PtV2S2Se4 [P3m1, trigonal]
functional: r²SCAN+rVV10
magnetic moment: 0.2 μB per atom

VFeF6 [R-3]
functional: AM05
magnetic moment: 0.4 μB per atom

FeB-type manganese monoboride, +2% (100) biaxial strain
functional: DFT (LDA)
magnetic moment: 1.0 μB per atom
measured: unstrained MnB (Pnma): saturation moment per atom 0.96 μB (extrapolated to 0 K)

SrIr2O6 [P-31m]
functional: DFT-r2SCAN
magnetic moment: 0.2 μB per atom

Pt9NiMn2 [P-3m1, trigonal], +1.6% (0001) biaxial strain
functional: DFT-r2SCAN
magnetic moment: 0.9 μB per atom

MnPtF6 [R-3], +3% uniaxial strain along [11-20]
functional: AM05
magnetic moment: 0.0 μB per atom

YFe2GeSi [I4mm], +1.5% biaxial strain in the (001) plane, other dimensions held
functional: DFT-HSE06
remark: doubtful: the cells may be in different spin or electronic states, so their differences needn't come from the stated change
magnetic moment: 1.1 μB per atom

RuAu2Br6 [R-3, rhombohedral]
functional: rVV10
magnetic moment: 0.1 μB per atom

MoRe3Se2Te6 [P3m1, trigonal]
functional: SCAN
magnetic moment: 0.2 μB per atom

MnRh2Sn [I4/mmm]
functional: MS0
magnetic moment: 0.0 μB per atom
measured: MnRh2Sn (L2_1, Fm-3m): saturation moment per atom 0.775 μB

Pt2TiMg [P4/mmm, tetragonal]
functional: HISS
magnetic moment: 0.2 μB per atom

CoCu2In2 [P3m1], at 4 GPa
functional: DFT-HSE06
remark: doubtful
magnetic moment: 0.4 μB per atom

NiSiO3 (nickel metasilicate) [R-3, rhombohedral], in the NiGeO3 lattice
functional: r²SCAN+rVV10
magnetic moment: 0.4 μB per atom

Co3N [P6322], -2.25% biaxial strain in the (11-20) plane
functional: DFT-PBEsol
magnetic moment: 0.6 μB per atom

AlPt2Fe2 [C2/m, monoclinic]
functional: optB88-vdW
magnetic moment: 1.1 μB per atom

NiFe2Mn [P4/mmm, tetragonal], P = 2.5 GPa
functional: AM05
remark: doubtful: it relaxed to a cell whose proportions differ from the given one's by over 8%
magnetic moment: 0.7 μB per atom

Mg2Co3As [R-3m]
functional: PBEsol+SOC
magnetic moment: 0.3 μB per atom

FeCd2Ag [P4/mmm]
functional: DFT-r2SCAN
magnetic moment: 0.7 μB per atom

AgTiF6 [P-1, triclinic], +1.5% (001) biaxial strain
functional: DFT-PBEsol
magnetic moment: 0.1 μB per atom

Au2IrCr [P4/mmm, tetragonal]
functional: DFT (LDA)
magnetic moment: 0.8 μB per atom

Fe4RuTa [F-43m, cubic]
functional: TPSS
magnetic moment: 1.4 μB per atom

ZnFeMn2 [P4/mmm, tetragonal]
functional: DFT-HSE06
remark: doubtful: the cell isn't fully relaxed
magnetic moment: 2.7 μB per atom

Fe4RuV [F-43m, cubic], in the TaRuFe4 lattice
functional: DFT-r2SCAN
remark: doubtful
magnetic moment: 1.6 μB per atom

AlTiIrW [F-43m, cubic]
functional: vdW-DF-C09
magnetic moment: 0.0 μB per atom